{"compound": "PrClF₂", "space_group": "R3̄m, rhombohedral", "method": "r2SCAN+rVV10", "remark": "4f moments left out", "total magnetic moment per atom [μB per atom]": 0.00}